Computed values

With r2SCAN meta-GGA, we obtain for an O atom (bonded to 3 Ga at 1.83 to 1.91 Å) (the lower in coupling of 2 such) in amorphous Ga2O3 (defect-free, quenched sample 2) (remark: such values missed their lab check; a learned potential made the glass) a ¹⁷O NMR quadrupolar coupling parameter C_Q of 5.59 MHz and an electric-field-gradient (EFG) asymmetry η of 0.38. With r2SCAN+rVV10, we obtain for the band of the up-and-down vibration of H bonded to three Ru (one mode per cell) at the reacting site after the step N2H4 → NHNH2* + H* (N2H4 dissociates at a bond to H) on pristine Ru(0001) slab (1.0 nm² cell) (remark: not checked against measurements; the product may have lower forms) an IIR per cell (E ⊥ surface) of 0.0 km/mol. With r2SCAN molecular dynamics, we obtain for the recoil ejection of Cl from the surface of clean Si(100)-p(2×2) buckled-dimer surface after addition of 3.4 Cl atoms per nm² (kick along the outward normal to the Cl atom, which has 1 Cl-Si bond to the surface and is outermost, 1.18 nm² cell at 0 K) (remark: not checked against measurements) an estimated outward kinetic energy of the ejected Cl atom after a recoil of 5.085 eV of 0.04 eV and an estimated outward kinetic energy of the ejected Cl atom after a recoil of 5.998 eV of 1.29 eV. With r2SCAN molecular dynamics, we obtain for one impact of a neutral 8 eV He atom on pristine tungsten (100) surface (incident along the normal, on a line that passes 0.46 Å from W at the top and 1.80 Å from W 1.5 Å below the top, slab at 0 K) (remark: one trajectory, not a mean) a deepest penetration of the helium projectile beneath the uppermost slab atom (negative if it stays above that atom) of -1.13 angstrom, a projectile–W distance of closest approach of 1.25 angstrom and a max. recoil KE of any W slab atom of 0.46 eV. With rev-vdW-DF2//r2SCAN+rVV10, we obtain for the reaction O-H* + butanal → O-(butanal·H)* on amorphous MoO3, OH coverage 4.1 nm⁻² (native MoOx model) (1.46 nm² cell) (remark: r2SCAN+rVV10 missed its lab check on barriers; from a constrained structure, not a true saddle; one patch of a glass that a learned potential made) an activation barrier relative to the adsorbed state of 0.49 eV and a transition-state level, with the zero of energy at the separated reactants of -0.48 eV. Calculations on the reaction O-H* + Hf(MeCp)2Me2 → O-Hf(MeCp)2Me* + CH4 (Hf(MeCp)2Me2 = dimethylbis(methylcyclopentadienyl)hafnium) on a-SiO2 with an OH site density of 4.1 sites/nm² (1.45 nm² cell, gas at 10 Pa) with transition-state theory on rev-vdW-DF2//r2SCAN+rVV10 (remark: this method missed its lab check on sticking probabilities; one patch of a glass that a learned potential made; the slab has a lower form) yield an Arrhenius activation energy Ea with the adsorbed state as initial state, T = 250 °C of 0.42 eV, a log10(k/s⁻¹) from the adsorbed state at 250 °C of 7.1, a log10(k_rev/s⁻¹) at 250 °C of -9.8 and a log10 of the reaction probability at 250 °C of -2.3. With DFT-LDA, we obtain for calcium- and hafnium-codoped wurtzite AlN, with 25% and 25% of cation sites occupied, respectively (stress-free, one quasi-random Al24Ca12Hf12N48 cell, uniform polarization reversal through the layered hexagonal structure) (remark: the same calculation in r2SCAN+rVV10 missed its lab check; real films switch at far lower fields) an ideal coercive field from the steepest point of the switching energy profile, forward of 8.4 MV/cm and an intrinsic coercive field from the maximum slope of the switching path, backward of 8.4 MV/cm. With ωB97X-D3(BJ), we obtain for gaseous SnBrI3⁺ (doublet, cation of: bromotriiodotin) a largest iodine–tin–iodine bond angle of 116 °. Calculations on Co adatom on porous free-standing graphene lacking one six-atom ring, the 6 dangling-bond edge atoms each capped by one H (where it lands) with r2SCAN+rVV10 yield a Bader partial charge of cobalt of 0.44 e, a Hirshfeld magnetic moment of Co of 2.66 μ_B, a M_tot of 3 μ_B and a nearest-neighbour Co–C distance of 2.12 angstrom. Calculations on one He atom in amorphous Zr2Al2O7 (at one cell's lowest site, centred 2.19 Å from the nearest atom of the undisturbed glass, closest contact He to O 2.30 Å) with rev-vdW-DF2 on r2SCAN+rVV10 geometries (remark: not checked against measurements; a learned potential made the glass) yield an incorporation energy relative to the isolated gas species (negative if bound) of 0.58 eV. With RPBE, we obtain for Cl substituting for Sc at the Al3Sc(111)/N-terminated WC-type TaN(0001) coincidence interface (one solute atom per 0.87 nm², matched at 1:4 surface cells, rotated by 0°, TaN strained by -1.6% and -1.6%) (remark: the same calculation in r2SCAN missed its lab check; an idealized interface, with no sites tried inside the TaN; the conductor would break within itself first; the fracture surfaces are metastable) a free-surface minus interface segregation energy per solute atom (Rice-Wang, negative = embrittling), with the solute on the Al3Sc fracture surface of -1.93 eV. With LAK on r2SCAN geometries, we obtain for In2O3 (Ia-3) with H on 2.08% of the O sites (9.5×10²⁰ cm⁻³) (periodic array of neutral dopants, at the undoped r2SCAN lattice, no spin-orbit coupling) (remark: the same calculation in HSE06 missed its lab check) an εF − εv of 3.131 eV, a blue shift of the absorption edge of 1.229 eV, an optical effective mass of the conduction electrons of 0.440 m₀ and a Drude plasma frequency of 1.73 eV.